Simulation summary

According to rev-vdW-DF2//r2SCAN+rVV10, the reaction Ru(EtCp)2 → C14H17Ru* + H* (by C-H scission; Ru(EtCp)2 = bis(ethylcyclopentadienyl)ruthenium) at a full inhibitor layer of butanethiol (bound by BuSH → C4H9S* + ½ H2; 6.5 per nm²) on clean (110)-oriented NiAl surface (0.92 nm² cell) (remark: not checked against measurements; a surface atom is drawn up, over an unknown barrier; an inhibitor lifts off the surface, over an unknown barrier; from a constrained structure, not a true saddle; includes a rearrangement of the surface; its electronic state is in doubt) has an E_TS relative to the separated reactants of 2.73 eV and a ΔE_TS = E_TS(with inhibitor) − E_TS(without inhibitor), best site on each surface of 2.71 eV.